At the PBEsol level, trigonal TiSiC$_2$ [P3m1] (remark: doubtful) shows an average electron effective mass of 0.84 m_e.
At the SCAN level, tetragonal Pb$_2$ZrTiO$_6$ [I4mm] (-1% equibiaxial strain in (001)) (remark: doubtful) shows an average electron effective mass of 0.91 m_e.
At the PBEsol level, trigonal Cd$_3$ZnSe$_4$ [P3m1] (uniaxial [11$\bar{2}$0] strain of +4.5%) shows an average electron effective mass of 0.06 m_e.
According to LDA, monoclinic SnSi$_7$C$_8$ [Pm] has an average electron effective mass of 0.34 m_e.